{"formula": "zincblende indium(III) phosphide", "case": "complex of an In-site vacancy and a Mg dopant on an In site", "xc": "HSE06", "remark": "Mg_In–v_In can rearrange into a lower defect; shallow levels aren't counted", "lowest stable charge [e]": -3}